Calculated properties

| compound | space group | system | theory | minimum optical phonon frequency ω_min at the Γ point (imaginary modes negative) [cm-1] |
|---|---|---|---|---|
| rutile SnO2 | P42/mnm | +1.6% uniaxial strain along [001], other dimensions held | optB88-vdW | 65.66 |
| ordered AlP₀.₆Sb₀.₄ | R3m | - | PET-MAD-S 1.6 (machine-learned potential) | 42.55 |
| ordered Sn₀.₂₅Si₀.₇₅ | R3m | [0001] axis strained uniaxially by -1.5% | CHGNet 0.3.0 (machine-learned potential) | 70.98 |
| SiTe₂ | - | 2D slab | MACE-MPA-0 (machine-learned potential) | 81.69 |